According to r2SCAN+rVV10, K2CoO3 in Cmcm has a volume per atom of 17.6 Å³/atom.

At the r2SCAN level, DyB2C2 in P4/mbm shows an enthalpy of formation of -0.54 eV per atom.

At the r2SCAN+rVV10 level, MgLi4S3 in P-43m shows an enthalpy of formation of -1.15 eV per atom.

According to PBE, Gd4O5Se in P-3m1 has a maximum local magnetic moment of 6.79 μB, a saturation magnetization of 0.00 T and a FM stabilisation energy against the most favourable competing order of -8 meV per magnetic atom.

At the HSE06 level, MgBaSbF in P4/nmm shows an enthalpy of formation of -2.12 eV per atom.

According to r2SCAN, Ru2Rb3Br9 in R3m has a theoretical band-gap energy of 0.46 eV.

According to r2SCAN, TiTaVB6 in P-6m2 has a crystallographic density D_x of 7.49 g/cm^3, an energy relative to competing phases of 15 meV per atom, a cohesion energy of 6.91 eV per atom and a density of states at the Fermi level of 0.31 per eV per atom.

According to r2SCAN, YTl in Cmcm has a theoretical band-gap energy of 0.00 eV.

At the PBE+U level, MnCoCaO5 in P-1 shows a crystallographic density D_x of 4.12 g/cm^3.

At the PBE level, zirconium germanate (ZrGeO4) in I41/a shows a crystallographic density D_x of 5.86 g/cm^3, an energy relative to competing phases of -8 meV per atom and a cohesion energy of 6.25 eV per atom.

According to r2SCAN+rVV10, Y3BiThSe5 in Cmmm has a volume per atom of 31.0 Å³/atom.

At the r2SCAN level, NaKSeF6 in P21/m shows a magnetic moment per atom of 0.00 μB/atom.

According to PBE, MnLiTe2 in I-42d has a maximum local magnetic moment of 3.78 μB, a saturation magnetization of 0.38 T, an abs((N_↑ − N_↓)/(N_↑ + N_↓)) at E_F of 100 % and a FM stabilisation energy against the most favourable competing order of 63.3 meV per magnetic atom.

According to r2SCAN+U, vanadium(II) fluoride (VF2) in P21212 has a maximum altermagnetic spin splitting of 0.05 eV, an avg. altermagnetic splitting ΔE_avg of 0.009 eV and an E(lowest non-altermagnetic order) − E(lowest altermagnetic order) of 0.0 meV per magnetic atom.

At the r2SCAN level, SmLiS2 in P63mc (remark: 4f levels left out) shows a theoretical band-gap energy of 2.43 eV.

At the r2SCAN level, TiNi3 in I4/mmm shows a crystallographic density D_x of 8.11 g/cm^3, an energy relative to competing phases of 66 meV per atom, a cohesion energy of 5.06 eV per atom and a density of states at the Fermi level of 0.58 per eV per atom.